DFT results

| Compound | Symmetry | System | Method | Remark | Configurational energy relative to the ordered Pmm2 structure containing 29% unlike pairs [meV/atom] |
|---|---|---|---|---|---|
| In4NP2As | P-4m2 | Pmm2 order with 57% unlike pairs | DFT (PBEsol) | doubtful: a label or description may not fit the structure that was computed | -3.906 |